Within HSE06, the Hf self-interstitial (Hf_i) in m-hafnium oxide (charge-state-specific ground-state geometry) (remark: not checked against measurements) is found to have a relaxation volume (charge +2, Fermi level at the valence band top) of 15.4 Å³, a relaxation volume (charge +2, Fermi level at the conduction band bottom) of 15.5 Å³, a slope of the formation energy with tensile biaxial strain in the (001) plane (charge +2, Fermi level at the valence band top) of -161 meV/% and a slope of the formation energy with tensile strain under uniaxial stress along [100] (charge +2, Fermi level at the valence band top) of -10 meV/%.